4H-SiC, (Mg_Si–Si_C) defect complex, on the quasi-cubic site of C and the quasi-cubic site of Si, net spin 1 μB at charge -1 and 0 μB at charge -2; hybrid DFT (HSE06) (remark: the pair isn't bound at some charges; such values missed their lab check); relaxation energy in charge state -1, from the equilibrium geometry of charge state -2 0.33 eV; SHR in charge state -1, from the geometry of charge state -2 5.0; effective vibrational quantum ħΩ at charge -1 along the generalized coordinate Q between charge states -1 and -2 55 meV; relaxation energy in charge state -2, from the equilibrium geometry of charge state -1 0.33 eV; SHR in charge state -2, from the geometry of charge state -1 5.0; effective vibrational quantum ħΩ at charge -2 along the generalized coordinate Q between charge states -1 and -2 57 meV